Formula  Case  Method  Remark  Result
thermal ALD of Ni on Ni(111) from Ni(EtCp)2, then O2, then H2  doses: 10 Pa for 2 s then 100 Pa for 10 s then 100 Pa for 10 s, with 5 s purges  a mean-field microkinetic model on rev-vdW-DF2 (worse than guessing on published processes)  this model missed its lab check; may miss an oxide, with no Hubbard U; the model has no sink for the precursor's carbon, so any that stays limits growth; self-limited growth  net Ni GPC at 200 °C 1.8 atoms/nm²; net Ni GPC at 300 °C 1.8 atoms/nm²; net Ni GPC at 400 °C 1.8 atoms/nm²
thermal ALD of NiSi on Ni/Si-terminated NiSi(010) (axes b < a < c) from Ni(acac)2, then SiH2Cl2  doses: 10 Pa for 2 s then 100 Pa for 10 s, with 5 s purges, acac: acetylacetonate  a mean-field microkinetic model on r²SCAN+rVV10//rev-vdW-DF2 (worse than guessing on published processes)  this model missed its lab check; the precursor already loosens a ligand as it lands; the model has no sink for the precursor's carbon, so any that stays limits growth; saturation is unsure, as dense layers rebuild the surface; no growth of NiSi, with solid SiO2 favoured; that may be false, as this functional puts deposition too far uphill; not yet steady  net Ni GPC at 100 °C 0.00 atoms/nm²; net Si GPC at 100 °C 0.00 atoms/nm²